Simulation summary

We ran r2SCAN meta-GGA on ordered Ba0.5Sr0.5Al1.5Ga0.5O4 in P3, #143 and found that its low-frequency dielectric constant is 11.7.
When Tl2SnPbBr6 in R3, #146 is calculated with DFT (PBEsol), the low-frequency dielectric constant is 26.1.
When Ga2STe2 in Cc is calculated with r2SCAN meta-GGA, the low-frequency dielectric constant is 11.2.
We ran r2SCAN meta-GGA on Ca3Zn3BiP2H3 in R3, #146 and found that its low-frequency dielectric constant is 19.1.
We ran r2SCAN+D3(BJ)-ATM on CsK4CuO2Se in P4/mmm, #123 (uniaxial strain ∥ [001]: +1.5%, transverse dimensions constant) and found that its low-frequency dielectric constant is 8.2.
We ran LDA+U on MgLa2GeO6 in R-3 and found that its low-frequency dielectric constant is 25.5.
We ran r2SCAN meta-GGA on ordered Ag2ZnSiSe1.5S2.5 in P1, #1 (uniaxial strain ∥ [100]: +4.5%, transverse dimensions constant) and found that its low-frequency dielectric constant is 9.8.
When ScCd2BiO6 in R3, #146 (keeping the ScZn2BiO6 lattice) is calculated with r2SCAN meta-GGA, the low-frequency dielectric constant is 14.6.
When LiAgS in Pmn21, #31 is calculated with r2SCAN+D3(BJ), the low-frequency dielectric constant is 11.3.
When Rb2PdO2 in Immm, #71 is calculated with r2SCAN meta-GGA, the low-frequency dielectric constant is 9.3.
We ran r2SCAN+D3(BJ)-ATM on barium hexafluorohafnate (BaHfF6) in R-3m, #166 and found that its low-frequency dielectric constant is 10.8.
We ran DFT (PBEsol) on Na3MoO3F3 in R3, #146 (-4.5% (0001) biaxial strain, out-of-plane dimension fixed) and found that its low-frequency dielectric constant is 5.7.
We ran r2SCAN meta-GGA on NaScBi2O6 in R3, #146 (remark: doubtful) and found that its low-frequency dielectric constant is 22.3.
In the lab, unstrained ZnTiO3 (R-3) shows a static permittivity of 19 (microwave dielectric resonator). When ecandrewsite (zinc metatitanate) (+2.4% (0001) biaxial strain, out-of-plane dimension fixed) is calculated with DFT (PBEsol), the low-frequency dielectric constant is 33.5.
When Na3TeO3F3 in R3 is calculated with r2SCAN+D4, the low-frequency dielectric constant is 5.6.
We ran r2SCAN meta-GGA on Sr2OIBr in Ima2, #46 and found that its low-frequency dielectric constant is 10.7.